With B3LYP-D4/C-PCM, we obtain for the first transition state in the aqueous cleavage of the Si-O bond of Si(OH)2F-OH by F⁻ with NH4⁺ (3 further explicit waters, etchant at 1 mol/L, its parts already together, associative path; at this point: Si-F forms) a Si–O distance to the leaving group of 1.626 Å, an imaginary frequency (absolute value) of 124 1/cm, a bond-forming Si–F distance of 2.333 Å and an angle θ between the incipient bond and the bond to the leaving group (LG) of 86 deg.
Calculations on Ta on Hf's site next to a vacancy of O in HfZrO4 in Pc (polar orthorhombic phase, Hf and Zr in alternate (001) planes, charge +1, on the O site with 2 Hf at 2.13 to 2.25 Å and 2 Zr at 2.13 to 2.26 Å, atom: O with 1 Ta at 1.93 Å, 1 Hf at 2.20 Å and 1 Zr at 2.24 Å, 1.9 Å from the defect) with r²SCAN ΔSCF (remark: such values missed their lab check) yield an O 1s core-level shift relative to the same site in the perfect crystal of 0.44 eV, an O 1s core-level shift with respect to the site-averaged pristine bulk value of 0.22 eV, an O 1s initial-state CLS vs. the equivalent site in defect-free bulk of 0.61 eV and a final-state term of the O 1s CLS (referenced to the equivalent site in the defect-free bulk) of -0.17 eV.